Calculated properties

bare Ta(110), surface Ta atom (bonded to 10 Ta, and to O of the adsorbate; 0.1 Å above the adsorbate-free surface's top heavy atom; one of 4 alike) beside reacted H2O2 (split into 2 × OH (on Ta)), coverage 0.81 per nm² by r2SCAN+rVV10 (remark: other products may be lower) -> shortest bond length Ta-Ta 2.80 Å, longest bond length Ta-Ta 3.35 Å, bond length Ta-O (to the adsorbate) 2.24 Å